Computed values

Compound  System  Functional  Remark  Maxwell-averaged electron ionisation rate coefficient ⟨σv⟩ at T<sub>e</sub> = 2 eV [m³/s]  Maxwell-averaged electron ionisation rate coefficient ⟨σv⟩ at T<sub>e</sub> = 3 eV [m³/s]  Maxwell-averaged electron ionisation rate coefficient ⟨σv⟩ at T<sub>e</sub> = 5 eV [m³/s]  Maxwell-averaged electron ionisation rate coefficient ⟨σv⟩ at T<sub>e</sub> = 10 eV [m³/s]
gaseous FeCp  name: (cyclopentadienyl)iron  binary-encounter-Bethe (BEB) theory on G0W0 levels//ωB97X-D3(BJ)  not checked against measurements; a ground state's spin is unsure  1.2e-15  6.4e-15  3e-14  1.2e-13